Calculated properties

Compound	Symmetry	Method	Result	observed
SrCuVS3	Cmcm	HSE06	calculated band gap 1.0 eV	-
Cs5Mn2O6	C2/m	r2SCAN	magnetic moment 0.0 μB/atom	-
PbSnF4 (lead tetrafluorostannate)	P21/m	r2SCAN	calculated band gap 4.0 eV	PbSnF4 (fluorite, Fm-3m): band gap 3.5 eV (quenched to room temperature)
Li4SeS2	P4mm	r2SCAN	density 2.09 g/cm³; energy above competing phases 121 meV/atom; cohesive energy 3.28 eV/atom	-